{"compound": "amorphous-phase Al3O3N", "system": "reaction Al-O + H2O → Al-OH + H-O of one molecule with one Al-O bond, for a single 1.85 Å bond selected for its low transition-state energy, attacked Al coordinated by 4 O and 1 N, leaving O by 3 Al at 132° and 139° to that bond", "method": "r2SCAN+rVV10", "remark": "barely checked against measurements; a learned potential made the glass; other bonds change too; probably about 0.2 eV too low, to judge by coupled cluster on molecules; the search is unsure in glasses with a metal; a higher saddle may lie on the way", "energy of the transition state with respect to the separated reactants (free molecule and glass) [eV]": 0.02}
{"compound": "amorphous solid Pt2Si", "system": "melt-quench model, fixed atomic positions", "method": "r2SCAN + Kubo-Greenwood on PBEsol geometries", "remark": "this method missed its lab check on glasses; even the perfect host changes shape in PBEsol, so it may not keep this structure; a learned potential made the glass", "ρ_res [μΩ·cm]": 157}
{"compound": "aqueous half-reaction [VOF4(OH)]²⁻ + H⁺ + e⁻ ⇌ [VOF4]²⁻ + H2O", "method": "ωB97M-V/C-PCM//B3LYP-D4 with no outer waters", "remark": "the same calculation in ωB97M-V/SMD missed its lab check", "standard reduction potential E° versus the standard hydrogen electrode [V]": 1.52}
{"compound": "ZnO", "space_group": "P63mc", "system": "Sb on O's site at the I2 stacking fault on (0001), charge -1", "method": "r2SCAN", "remark": "not checked against measurements", "dopant segregation energy at the site closest to the fault plane, taken from the side of the polar fault with the lower dopant energy, negative values meaning segregation is favored [eV]": -0.124}
{"compound": "one Pd atom on free-standing monolayer 1T-PtSe2 with one Se vacancy in the upper face", "system": "where it lands from above", "method": "r2SCAN+rVV10", "QB(Pd) [e]": 0.11, "Hirshfeld atomic spin moment, Pd [Bohr magnetons]": 0.00, "spin moment of the whole cell (N↑ − N↓) [Bohr magnetons]": 0, "shortest Pd-Pt distance [angstrom]": 2.56}
{"compound": "otherwise H-covered Si(110)", "system": "reaction SiCl3* + H* → SiCl2* + HCl(g) (elimination from an adsorbed fragment; the group's Cl leaves with the other site's H, and its Si atom bonds to that site) at two bonded surface atoms (Ge-SiCl3 and Ge-H), 1.25 nm² cell", "method": "HSE06-D3(BJ)//r2SCAN+rVV10 with a CCSD(T) cluster correction", "remark": "not checked against measurements", "reaction energy to the separated products [eV]": 2.41, "reaction energy (to the adsorbed products, before desorption) [eV]": 2.25, "ΔE for desorption of the volatile product [eV]": 0.16}
{"compound": "Li2Ga", "space_group": "Cmcm", "system": "r2SCAN structure, axes c < a < b", "method": "LAK + Boltzmann transport with a constant relaxation time", "remark": "the same calculation in r2SCAN missed its lab check on Hall coefficients for a constant mean free path; a component's sign depends on the scattering that is assumed", "ordinary low-field Hall coefficient RH for B ∥ a at 295 K (negative for electrons) [×10⁻¹⁰ m³/C]": 1.47, "ordinary Hall coefficient for B ∥ b and ωcτ ≪ 1 at 295 K (RH < 0 for electrons) [×10⁻¹⁰ m³/C]": 0.340, "295 K low-field ordinary Hall coefficient (B along c, electrons negative, holes positive) [×10⁻¹⁰ m³/C]": 0.393, "direction-averaged initial slope dρ_H/dB of the ordinary Hall resistivity at 295 K (negative if electron-like) [×10⁻¹⁰ m³/C]": 0.736}
{"compound": "InGaZnO4 (amorphous, quench rate = 3 K/ps)", "system": "In atom (bonded to 5 O; to 6 O without the defect; 2.17 Å from the defect) at an O vacancy (charge +2; the missing O was bonded to 2 In and 1 Zn; nearest metals In at 2.2 Å, Zn at 2.5 Å, Ga at 2.9 Å, In at 3.4 Å and Zn at 3.5 Å)", "method": "r2SCAN", "remark": "such values missed their lab check, which had only other elements; a learned potential made the glass", "nuclear quadrupole interaction constant C_Q(¹¹⁵In) [MHz]": -262, "EFG tensor asymmetry": 0.38}
{"compound": "AlN", "system": "Si_N, charge 0, spin 1/2, about C1 symmetry, nucleus: Al with 3 N at 1.85 to 1.89 Å and 1 Si at 2.26 Å, 2.26 Å from the atom with the most spin", "method": "HSE06", "²⁷Al CQ [MHz]": 5.24, "asymmetry parameter of the electric-field-gradient (EFG) tensor": 0.78, "local spin population from Voronoi analysis [electrons]": 0.110, "l = 0 projected spin population in the atom's PAW sphere [electrons]": 0.011, "integrated p spin density inside the atomic PAW sphere [electrons]": 0.037, "d contribution to the site's PAW-sphere spin magnetisation [electrons]": 0.013}
{"compound": "tetragonal (P42/nmc) HfO2 with Lu on 12.5% of the cation sites and compensating vacancies on 3.12% of the O sites", "system": "stress-free, one quasi-random Hf28Lu4O62 cell", "method": "r2SCAN", "remark": "not checked against measurements; the tetragonal cell is distorted, and is tetragonal only on average", "shortest axis of the pseudocubic unit cell [angstrom]": 5.117, "intermediate-length cell edge in the pseudocubic setting [angstrom]": 5.125, "longest edge of the pseudocubic cell [angstrom]": 5.130}
{"compound": "alpha-Al2O3", "space_group": "R-3c, rhombohedral", "system": "C_Al-Ge_Al associate, charge +2, C3 symmetry, atom: the defect's C, with 3 O as neighbours", "method": "r2SCAN", "on-site force constant along the stiffest axis (all other atoms fixed) [eV/Å²]": 67.0, "middle eigenvalue of the on-site force-constant matrix with all other atoms held fixed [eV/Å²]": 66.6, "smallest eigenvalue of the on-site force-constant matrix with all other atoms held fixed [eV/Å²]": 23.6}
{"compound": "In-Ga-Zn oxide (amorphous, 4:2:3 metal atomic ratio)", "system": "Zn atom (bonded to 4 O; 2.45 Å from the defect) at interstitial H (charge +1; as a hydroxyl; nearest metals Zn at 2.4 Å, In at 2.5 Å, Zn at 2.6 Å, In at 2.7 Å and Ga at 3.0 Å)", "method": "r2SCAN", "remark": "not checked against measurements; a learned potential made the glass; without the cell's charged background, about 0.2 eV higher per unit of positive charge; with the core hole its sign may differ", "initial-state Zn 1s binding energy relative to the average for zinc in the defect-free film [eV]": 0.12, "initial-state Zn 1s core-level binding energy shift relative to the same atom in the defect-free structure [eV]": 0.52}